First-principles data

diamond cubic Si in Fd-3m, interstitial Hf, charge 0, spin 1, about C3v symmetry, nucleus: Si with 4 Si at 2.33 to 2.48 Å and 1 Hf at 2.82 Å, 2.82 Å from the atom with the most spin, mean of 3 alike; hybrid DFT (HSE06) (remark: the ground state is unsure; sensitive to the k-mesh; the isotropic part lacks core polarization); smallest-magnitude principal value of the ²⁹Si hyperfine tensor -1.88 MHz; intermediate-magnitude principal value of the ²⁹Si hyperfine tensor 4.12 MHz; largest-magnitude principal value of the ²⁹Si hyperfine tensor 4.97 MHz
4H-SiC, Co_Si defect, 4H polytype, charge -2, spin 3/2, on the hexagonal site of Si, about C3v symmetry, nucleus: Si with 4 C at 1.82 to 1.91 Å, 3.07 Å from the atom with the most spin, mean of 6 alike; hybrid DFT (HSE06) (remark: the isotropic part lacks core polarization); smallest-magnitude principal value of the ²⁹Si hyperfine tensor -2.27 MHz; intermediate-magnitude principal value of the ²⁹Si hyperfine tensor -2.63 MHz; largest-magnitude principal value of the ²⁹Si hyperfine tensor -3.63 MHz
β-Si3N4 in P63/m, interstitial Ti, charge +2, spin 1, about S6 symmetry, nucleus: Si with 4 N at 1.72 to 1.75 Å, 4.54 Å from the atom with the most spin, mean of 6 alike; hybrid DFT (HSE06) (remark: the isotropic part lacks core polarization); smallest-magnitude principal value of the ²⁹Si hyperfine tensor -0.12 MHz; intermediate-magnitude principal value of the ²⁹Si hyperfine tensor -0.27 MHz; largest-magnitude principal value of the ²⁹Si hyperfine tensor -0.61 MHz
zinc-blende SiGe, Si_i defect, an ordered alloy, charge -1, spin 1/2, about C1 symmetry, nucleus: Si with 4 Si at 2.35 to 2.46 Å and 1 Ge at 2.53 Å, part of the defect, 2.53 Å from the atom with the most spin; hybrid DFT (HSE06) (remark: the state is in doubt; probably depends on the cell's size; the isotropic part lacks core polarization); smallest-magnitude principal value of the ²⁹Si hyperfine tensor 26.2 MHz; intermediate-magnitude principal value of the ²⁹Si hyperfine tensor 26.6 MHz; largest-magnitude principal value of the ²⁹Si hyperfine tensor 28.6 MHz
α-quartz SiO2, Tc_Si defect, charge +2, spin 1/2, about C2 symmetry, nucleus: Si with 4 O at 1.60 to 1.64 Å, 4.39 Å from the atom with the most spin, mean of 2 alike; hybrid DFT (HSE06) (remark: the isotropic part lacks core polarization); smallest-magnitude principal value of the ²⁹Si hyperfine tensor 0.01 MHz; intermediate-magnitude principal value of the ²⁹Si hyperfine tensor -0.03 MHz; largest-magnitude principal value of the ²⁹Si hyperfine tensor -0.54 MHz